{"formula": "intermetallic Ir2AgCuAl12", "sg": "P3m1, #156", "xc": "PET-MAD-S 1.6 (machine-learned potential)", "second-order elastic constant C11 [GPa]": 167.1, "second-order elastic constant C12 [GPa]": 121.1, "second-order elastic constant C13 [GPa]": 65.85, "second-order elastic constant C33 [GPa]": 170.7, "second-order elastic constant C44 [GPa]": 19.40}